DFT results

We ran r²SCAN with HSE06 band edges on interstitial O in Dy(IO3)3 (P21/c) (remark: 4f levels left out) and found that its transition level above valence band (+3/+2) is 0.12 eV.
We ran r²SCAN+rVV10 on gold-197 Mössbauer spectra of cesium thallium gold sulfide Cs3TlAu6S5 (P31m, trigonal) and found that its quadrupole splitting (Au) is -5.69 mm/s, its field gradient Vzz (Au) is -53.6 ×10²¹ V/m² and its field gradient's asymmetry (Au) is 0.08.
When the point defect Pm_Ba in tetragonal BaMoO4 (optimal growth conditions for forming the defect) is calculated with r²SCAN with HSE06 band edges (remark: further charges may be stable), the formation energy with Fermi level in mid gap is -0.89 eV.
We ran r²SCAN+SOC on ZrFe6Ga6 (Immm) and found that its magnetic anisotropy constant is 0.24 MJ/m³, its magnetic anisotropy energy is 0.045 meV per magnetic atom, its magnetic anisotropy field is 0.67 T and its magnetic hardness parameter is 0.61.
When La6IO12 (R-3) is calculated with r²SCAN, the nearest neighbours (I–O) is 2.03 Å and the nearest neighbours (La–O) is 2.34 Å.
When RbSb2Se4 (P-1, triclinic) is calculated with r²SCAN+SOC (remark: The undoped crystal's own electrons and holes change the coefficient by 10 μV/K or more up to 10¹⁸ per cm³ at 900 K, and the second set's often at heavier doping and lower temperature too. Those values hang on the gap, and on giving electrons and holes the same relaxation time. r2SCAN usually makes a gap too narrow. HSE06 gives these bands a gap of 1.56 eV), the undoped Seebeck coefficient (600 K) is -141 μV/K and the undoped Seebeck coefficient (900 K) is -97 μV/K.
We ran r²SCAN+SOC on intermetallic Co5Ni6Rh (Cmmm, orthorhombic) and found that its orbital moments (spins along c, Rh) is 0.070 μB.
We ran r²SCAN on Na2GeO3 (Cmc2_1, orthorhombic) and found that its ideal switching field upper bound is 34.6 MV/cm.
We ran r²SCAN+rVV10 on the potassium bromide K6Br5 (C2/m, monoclinic) and found that its energy of formation is -1.76 eV per atom.
We ran HSE06 on the point defect Ni_Si in amorphous SiO2 (mean value for the sites sampled) (remark: this method failed its lab check; a learned potential made the glass; HSE06 spreads holes too much in silica) and found that its transition level above valence band (+1/0) is 0.91 eV and its transition level below conduction band (+1/0) is 6.58 eV.
When Mg3IrIn3Ge2 (P-62m) is calculated with r²SCAN, the quadrupole coupling size (Ir) is 341 MHz and the highest NQR line (Ir) is 171 MHz.
When Sc2Co2Si (C2/c) is calculated with r²SCAN, the magnon bandwidth is 469 meV and the fastest magnon speed is 61 km/s.
We ran HSE06+SOC on holes in Al(OH)2Cl·2H2O (C2/c) (remark: The holes are so heavy that they may hop rather than move in bands, which the calculation assumes) and found that its highest power factor over relaxation time (300 K) is 8.2 ×10¹⁰ W/(m K² s), its highest power factor over relaxation time (600 K) is 7.3 ×10¹⁰ W/(m K² s) and its highest power factor over relaxation time (900 K) is 6.6 ×10¹⁰ W/(m K² s).
We ran rVV10 on Y2C electride (R-3m) and found that its net moment is 0.12 μB per atom.
When Ti2MnCoPt2Ga2 (P-4m2) is calculated with r²SCAN, the field gradient Vzz (Mn) is -0.10 ×10²¹ V/m².
When MgAu(SeO3)2 (C2/m, monoclinic) is calculated with r²SCAN, the field gradient Vzz (Au) is 22.5 ×10²¹ V/m² and the field gradient's asymmetry (Au) is 0.25.